Computed values

## Cd2SnO4 (Pbam)
r2SCAN+rVV10 results
shear modulus: 54 GPa
Young's modulus: 146 GPa

## triclinic TlSbSeS (P-1, no. 2), (010) face, slab: large
the study of adsorption in HSE06 (starting from r2SCAN+rVV10's structures) results
remark: at this coverage
adsorption energy of H by HSE06: 0.99 eV

## hexagonal Ga4SiC4 (P63mc, no. 186)
DFT-r2SCAN results
volume: 11.9 Å³/atom

## triclinic Ca35ZrN12Te18 (P1, no. 1)
r2SCAN+rVV10 results
volume: 24.5 Å³/atom

## TlSr12Cu11Sc12Se36 (Imm2)
DFT-r2SCAN results
formation energy: -1.65 eV/atom

## rhombohedral TlY3O6 (R-3, no. 148)
HSE06 with spin-orbit coupling where it matters, at 300 K results
density-of-states mass of the electrons in HSE06: 0.55 mₑ

## Ra5YO6 (C2/m), (021) surface
DFT-r2SCAN results
surface energy: 0.32 J/m2

## orthorhombic Rh2B (Pnma, no. 62)
DFT-r2SCAN results
volume: 11.5 Å³/atom

## monoclinic Ta2NbC2 (C2/c, no. 15)
DFT-r2SCAN results
density: 12.28 g/cm³
energy above competing phases: 53 meV/atom
cohesive energy: 8.13 eV/atom
states at Fermi level: 0.33 per eV per atom

## hexagonal Zr5Al4 (P63/mcm, no. 193), (10-12) face
DFT-r2SCAN results
remark: perhaps lowered by a distortion
surface energy: 1.83 J/m2

## rhombohedral Al4C3 (R-3m, no. 166)
DFT-r2SCAN results
electrons' distance to the next band at their edge: 1.57 eV
holes' least distance to the next band, among the states near their edge: 0.00 eV
hole mass in the lightest direction: 1.37 mₑ
hole mass in the heaviest direction: 6.30 mₑ
distance from the holes' edge to the other spin's: 0.00 eV
holes' distance to the next band at their edge: 0.00 eV

## In7Te10 (R32)
r2SCAN+rVV10 results
formation energy: -0.42 eV/atom